DFT results

crystal  symmetry  method  result
AsB3PSb  P3m1  r2SCAN  lowest optical phonon at the zone centre (negative if imaginary) 107.6 cm⁻¹; mean lattice thermal conductivity at 300 K 177.2 W/(m K); lattice thermal conductivity across the c axis at 300 K 215.9 W/(m K); lattice thermal conductivity along the c axis at 300 K 99.86 W/(m K); mean lattice thermal conductivity at 300 K with a single isotope of each element 206.7 W/(m K)
ordered Mg0.5Cd0.25Zn0.25S  R3m  PET-OMAD-S (machine-learned potential)  lowest optical phonon at the zone centre (negative if imaginary) 73.70 cm⁻¹; mean lattice thermal conductivity at 300 K 1.424 W/(m K); lattice thermal conductivity across the c axis at 300 K 1.528 W/(m K); lattice thermal conductivity along the c axis at 300 K 1.216 W/(m K); mean lattice thermal conductivity at 300 K with a single isotope of each element 1.428 W/(m K)
cesium sodium aluminum bromide Cs2NaAlBr6  Fm-3m  PBEsol  lowest optical phonon at the zone centre (negative if imaginary) 20.87 cm⁻¹; mean electronic relative permittivity 3.341; long-wavelength refractive index (mean over directions) 1.828; birefringence (extraordinary less ordinary index) 0.000
niobium vanadium iridium oxide NbVIr2O8  Immm  SevenNet-0 (machine-learned potential)  lowest optical phonon at the zone centre (negative if imaginary) 69.23 cm⁻¹